Simulation summary

r²SCAN gives PdIn$_2$SnBi (P3m1) (at the lattice parameters of CuIn$_2$SnBi) a lowest optical phonon at the zone centre (negative if imaginary) of 55.76 cm⁻¹. PBEsol predicts that Cs$_2$MgICl$_3$ (Immm) (remark: doubtful: the cell and its end members may not have kept one structure) has an energy of mixing from Cs2MgCl4 and Cs2MgI4 in the I4/mmm structure of 61.83 meV/atom. HSE06 gives AgZn$_2$InSe$_4$ (I$\bar{4}$2m) a theoretical band gap of 1.48 eV. PBEsol predicts that MgTaN$_2$ (R$\bar{3}$m) has a volume of 10.3 Å³/atom.